[HSE] orthorhombic Cu4 In3 Pb3 Ti6 (No. 38) (remark: doubtful: the cell and its end members may not have kept one structure): ΔH_mix relative to Ti3Cu2In3 (P-62m) and Ti3Cu2Pb3 (P-62m) = -7.258 meV atom⁻¹
[HSE] tetragonal Ga3 Nb4 Ta1(101) surface (No. 140), film 6.8 angstroms in thickness: calculated band-gap energy = 0.00 eV
[HSE] EuGa4 (I4/mmm), (100) surface, 8.6 Å film: density of states within about 0.2 eV of the Fermi energy = 0.334 states/eV per atom, spin polarization ratio near the Fermi energy = -13.62 %, maximum local spin moment = 6.984 μB
[BLYP] cubic copper(I) tetracyanoborate (CuBC4N4) (No. 215), ruthenium incorporated on the copper sublattice, 1-in-4 replacement (remark: doubtful: it includes the strain energy of another functional's geometry): ΔE_sub = 2.46 eV